Relaxed structures from a DFT study of the aqueous oxidation of the Ge-Ge bond of Ge(OGeH3)2(GeH3)-GeH3 (a cluster model of germanium under its native oxide) by HO2⁻; 3 further explicit waters, multistep oxidation

They can include metastable forms and fragments. Learned potentials proposed many of the starting structures.

The reactants' complex (5 Ge, 19 H and 7 O atoms, charge -1, singlet), relaxed in B3LYP-D4 in a continuum of water:
31
pbc="F F F"
Ge -0.383 1.08 3.114
O -0.266 0.419 1.422
Ge 0.883 -0.848 0.78
Ge -0.199 -3.032 0.986
O 0.896 -0.454 -0.99
Ge 1.854 0.839 -1.847
Ge 3.114 -0.534 1.755
O -1.415 -0.965 -2.362
O -2.314 0.145 -2.027
O -1.103 2.145 -0.647
O -2.852 -0.479 0.511
O -1.971 1.653 -4.14
H -1.163 0.057 3.957
H -1.143 2.403 2.951
H 1.049 1.277 3.638
H -1.062 -3.329 -0.252
H -1.079 -3.034 2.25
H 0.884 -4.119 1.126
H 3.157 0.17 -2.321
H 2.134 1.972 -0.85
H 0.974 1.278 -3.024
H 3.498 0.956 1.783
H 3.124 -1.098 3.187
H 4.128 -1.311 0.894
H -2.72 -0.253 -0.457
H -1.509 1.425 -1.202
H -0.753 1.647 0.12
H -2.015 -0.183 0.92
H -0.598 -0.768 -1.841
H -1.027 1.869 -4.112
H -2.12 1.074 -3.323

The products' complex (5 Ge, 19 H and 7 O atoms, charge -1, singlet), relaxed in B3LYP-D4 in a continuum of water:
31
pbc="F F F"
Ge -2.089 3.05 1.405
O -2.221 1.461 0.543
Ge -0.838 0.546 -0.191
Ge -0.17 1.598 -2.29
O 0.455 0.65 1.091
Ge 1.893 1.751 1.206
Ge 2.073 -2.209 -1.208
O 0.72 -2.78 -0.144
O -1.335 -1.12 -0.303
O -1.993 -2.073 2.119
O -1.589 -1.967 -2.808
O 0.897 -1.725 2.434
H -3.5 3.655 1.338
H -1.653 2.781 2.856
H -1.054 3.92 0.667
H -1.341 1.471 -3.283
H 1.067 0.892 -2.871
H 0.143 3.089 -2.071
H 1.495 2.932 2.107
H 3 0.895 1.839
H 2.263 2.219 -0.211
H 2.511 -0.805 -0.754
H 3.185 -3.249 -1.003
H 1.575 -2.183 -2.666
H -1.089 -2.055 2.489
H -1.838 -1.719 1.197
H -0.073 -2.161 -0.222
H -1.507 -1.63 -1.865
H -0.675 -2.143 -3.075
H 0.948 -2.266 1.614
H 0.741 -0.825 2.061

An intermediate (5 Ge, 19 H and 7 O atoms, charge -1, singlet), relaxed in B3LYP-D4 in a continuum of water:
31
pbc="F F F"
Ge -0.512 -2.742 -0.287
O -0.068 -1.147 -1.036
Ge 0.787 0.177 -0.054
Ge 2.945 -0.607 0.804
O -0.382 -0.31 1.444
Ge -0.051 -0.055 3.19
Ge 0.098 2.53 0.063
O 1.594 0.673 -1.901
O 1.902 -0.523 -2.683
O -2.899 0.341 0.785
O -0.486 1.652 -3.382
O -2.356 0.013 -1.966
H -0.489 -3.714 -1.483
H -1.922 -2.652 0.315
H 0.55 -3.12 0.757
H 2.806 -1.396 2.123
H 3.642 -1.521 -0.227
H 3.875 0.598 1.068
H 1.218 0.806 3.351
H -1.277 0.665 3.787
H 0.146 -1.435 3.85
H 0.992 3.472 -0.77
H -1.362 2.726 -0.39
H 0.191 2.973 1.542
H -1.523 -0.469 -1.742
H -1.964 0.105 1.052
H -2.997 1.27 1.039
H 0.298 1.335 -2.863
H -1.239 1.212 -2.936
H -2.688 0.251 -1.072
H 1.17 -1.108 -2.376
